Computed values

- cubic Ca$_4$As$_2$Te (space group Fd$\bar{3}$m, no. 227): r2SCAN+rVV10 and r2SCAN strongest IR peak position 199 cm^-1, band strength A of the most intense IR absorption 1660 km/mol, summed IR intensity ΣI_IR 1778 km/mol, highest polar LO phonon frequency 252 cm^-1
- cubic magnesium arsenide (Mg$_3$As$_2$) (space group Ia$\bar{3}$, no. 206): r²SCAN strongest IR peak position 255 cm^-1, band strength A of the most intense IR absorption 1401 km/mol, summed IR intensity ΣI_IR 1899 km/mol, highest polar LO phonon frequency 327 cm^-1